DFT results

At the PET-OMat-S+D3(BJ) (machine-learned potential) level, AlInTe3 [R3m, no. 160] shows a lowest zone-center optical phonon frequency (negative if imaginary) of 22.62 cm-1.

At the r2SCAN+D3(BJ) level, Ga6Te2Se3S [P3m1, no. 156] shows a lowest zone-center optical phonon frequency (negative if imaginary) of 11.94 cm-1.

According to MACE-MPA-0 (machine-learned potential), NaLaHf2O6 [P4/mmm] has a lowest zone-center optical phonon frequency (negative if imaginary) of -71.83 cm-1.

At the PBEsol level, NaHgF3 [R3c, no. 161] shows a lowest zone-center optical phonon frequency (negative if imaginary) of 80.32 cm-1.

At the PET-OMat-S (machine-learned potential) level, Mn16PbGe [C2/m] shows a lowest zone-center optical phonon frequency (negative if imaginary) of 68.89 cm-1.

According to MACE-MPA-0 (machine-learned potential), BaCoS2O8 [R-3] has a lowest zone-center optical phonon frequency (negative if imaginary) of 76.88 cm-1.

At the PBEsol level, Cs2U2O7 [C2/m, no. 12] (biaxial ε_∥ = +1.5%, (001) plane) shows a lowest zone-center optical phonon frequency (negative if imaginary) of 38.61 cm-1, an average ε_∞ of 4.055 and an orientationally averaged refractive index in the long-wavelength limit of 2.014.

At the SevenNet-0 (machine-learned potential) level, CeLuK2F8 [P4/mmm, no. 123] shows a lowest zone-center optical phonon frequency (negative if imaginary) of 24.18 cm-1.

According to SevenNet-l3i5 (machine-learned potential), Zr4Ti4CdAg3 [I4mm, no. 107] has a lowest zone-center optical phonon frequency (negative if imaginary) of 39.63 cm-1.

According to LDA, InAuSb [F-43m, no. 216] has a lowest zone-center optical phonon frequency (negative if imaginary) of 100.4 cm-1.

At the PBEsol level, ordered Cd0.5Zn0.5Se0.5Te0.5 [R3m, no. 160] shows a lowest zone-center optical phonon frequency (negative if imaginary) of 35.36 cm-1.

At the PBEsol level, Cs2SnCl2At2 [I4/mmm, no. 139] shows a lowest zone-center optical phonon frequency (negative if imaginary) of 19.88 cm-1.

According to PBEsol, SrMnPb [P4/nmm, no. 129] (remark: not the ground state) has a lowest zone-center optical phonon frequency (negative if imaginary) of 45.75 cm-1.

At the PBEsol level, IrRh6Cd [P4/mmm] shows a lowest zone-center optical phonon frequency (negative if imaginary) of 107.4 cm-1.

According to MACE-MPA-0 (machine-learned potential), Mg2TiCd [P4/mmm] has a lowest zone-center optical phonon frequency (negative if imaginary) of 130.0 cm-1.

At the PET-OMat-S (machine-learned potential) level, Ge6O [P-31m, no. 162] shows a lowest zone-center optical phonon frequency (negative if imaginary) of -203.8 cm-1.

At the PET-OMAD-S (machine-learned potential) level, GeHf5N8 [F-43m, no. 216] shows a lowest zone-center optical phonon frequency (negative if imaginary) of 66.37 cm-1.

At the SOGGA11 level, Np [P4/nmm, no. 129] (biaxial ε_∥ = +3.6%, (001) plane) shows a lowest zone-center optical phonon frequency (negative if imaginary) of 31.97 cm-1.

At the PBEsol level, MnPbSb2O8 [Cmmm, no. 65] shows a lowest zone-center optical phonon frequency (negative if imaginary) of 87.06 cm-1.

At the PET-OMAD-S (machine-learned potential) level, PbHg3STe3 [Pmm2] shows a lowest zone-center optical phonon frequency (negative if imaginary) of 11.01 cm-1.

At the HSE06+D3(BJ) level, C34H20F4O2 [P-1, no. 2] shows a lowest zone-center optical phonon frequency (negative if imaginary) of 47.38 cm-1.

According to PBEsol, LiVPt2 [P4/mmm, no. 123] has a lowest zone-center optical phonon frequency (negative if imaginary) of 92.02 cm-1.

At the N12 level, Li4UO5 [I4/m] (+2.25% biaxial strain in the (001) plane, other dimensions held) shows a lowest zone-center optical phonon frequency (negative if imaginary) of 132.8 cm-1, an average ε_∞ of 4.125, an orientationally averaged refractive index in the long-wavelength limit of 2.031 and a birefringence (n_e − n_o) of 0.085.

According to PET-OMat-S (machine-learned potential), In2Ga5As6Sb [R3m, no. 160] has a lowest zone-center optical phonon frequency (negative if imaginary) of 26.61 cm-1.

At the PET-OMat-S (machine-learned potential) level, Ti2CoPt2CuAl2 [P-4m2, no. 115] (remark: not the ground state) shows a lowest zone-center optical phonon frequency (negative if imaginary) of 42.03 cm-1.

According to PET-OMat-S (machine-learned potential), FeV3P4 [Pm, no. 6] has a lowest zone-center optical phonon frequency (negative if imaginary) of 170.2 cm-1.

At the SevenNet-0 (machine-learned potential) level, Rb2LaInTe4 [P2/m, no. 10] shows a lowest zone-center optical phonon frequency (negative if imaginary) of 25.38 cm-1.

According to HSE06+D3(BJ), C14H9I [Pnma] (at 3 GPa) has a lowest zone-center optical phonon frequency (negative if imaginary) of 23.72 cm-1.

At the r²SCAN level, B2 W0.5Mo0.5 (biaxial ε_∥ = -1%, (001) plane) shows a lowest zone-center optical phonon frequency (negative if imaginary) of 191.9 cm-1.

At the PET-OMat-S (machine-learned potential) level, TaAlW2Mo2 [I4/mmm] shows a lowest zone-center optical phonon frequency (negative if imaginary) of 72.54 cm-1.

According to PET-OMat-S (machine-learned potential), Li3AgI4 [Amm2, no. 38] has a lowest zone-center optical phonon frequency (negative if imaginary) of 21.93 cm-1.

At the HSE06 level, HfPdGa [P-62m, no. 189] shows a lowest zone-center optical phonon frequency (negative if imaginary) of 96.69 cm-1.